baddeleyite-type HfO2, yttrium at the hafnium position complexed with tungsten at the hafnium position, charge -1, spin 1, about C1 symmetry, nucleus: Y with 7 O at 2.17 to 2.36 Å, part of the defect, 3.31 Å from the atom with the most spin | HSE06 (remark: hardly checked against measurements for such a metal; the isotropic part lacks core polarization) | principal ⁸⁹Y hyperfine value (smallest in size): -1.14 MHz | principal ⁸⁹Y hyperfine value (middle in size): -1.25 MHz | principal ⁸⁹Y hyperfine value (largest in size): -1.66 MHz
cubic Y2O3, hafnium at the yttrium position complexed with hafnium at the yttrium position, charge -1, spin 1/2, on the Y site with 6 O at a mean 2.28 Å and the Y site with 6 O at a mean 2.28 Å, about C1 symmetry, nucleus: Y with 6 O at 2.25 to 2.36 Å, 3.77 Å from the atom with the most spin | HSE06 (remark: hardly checked against measurements for such a metal; the orbital term is left out, and may be large; the isotropic part lacks core polarization) | principal ⁸⁹Y hyperfine value (smallest in size): -24.2 MHz | principal ⁸⁹Y hyperfine value (middle in size): -25.2 MHz | principal ⁸⁹Y hyperfine value (largest in size): -35.2 MHz
corundum (Al2O3), yttrium at the aluminum position complexed with gallium at the aluminum position, charge +1, spin 1/2, about C1 symmetry, nucleus: Y with 8 O at 2.07 to 3.07 Å, part of the defect, 4.24 Å from the atom with the most spin | HSE06 (remark: the isotropic part lacks core polarization) | principal ⁸⁹Y hyperfine value (smallest in size): -3.38 MHz | principal ⁸⁹Y hyperfine value (middle in size): -3.41 MHz | principal ⁸⁹Y hyperfine value (largest in size): -9.37 MHz
HfZrO4 (Pc, no. 7), yttrium at the zirconium position complexed with yttrium at the hafnium position, polar orthorhombic phase, Hf and Zr in alternate (001) planes, charge -1, spin 1/2, about C1 symmetry, nucleus: Y with 7 O at 2.20 to 2.34 Å, part of the defect, 3.9 Å from the atom with the most spin | HSE06 (remark: this charge is never the stable one; the isotropic part lacks core polarization) | principal ⁸⁹Y hyperfine value (smallest in size): 0.45 MHz | principal ⁸⁹Y hyperfine value (middle in size): 0.57 MHz | principal ⁸⁹Y hyperfine value (largest in size): 0.60 MHz